Calculated properties

Q: What does r2SCAN+D3(BJ) give for Sb substituting for Se (site 3 of 3) in a sheet of In4Se3S (1 in 12)?
A: The substitution energy E_sub is 2.34 eV.

Task: estimate the PET-OMat-S (machine-learned potential) result for TiTaNb2C3 (R3m).
Answer: elastic stiffness coefficient c44 67.86 GPa, Voigt-Reuss-Hill Poisson ratio ν_VRH 0.310, longitudinal sound speed in the polycrystalline material 6.514 km s⁻¹, polycrystalline shear wave velocity 3.420 km s⁻¹ and elastic Debye temperature θD 493.2 K

Task: estimate the DFT-LDA result for Mg3Ga(11-20) (P-6m2) (9.5 Å thick film) (remark: doubtful: it includes the strain energy of another functional's geometry).
Answer: surface formation energy 0.82 J/m2

Task: estimate the HISS result for a film, in (001) orientation, of MgCu4P2 (about 9 Å thick, orientation given in the ordered crystal's axes, with cadmium in place of the outermost magnesium).
Answer: calculated band gap 0.00 eV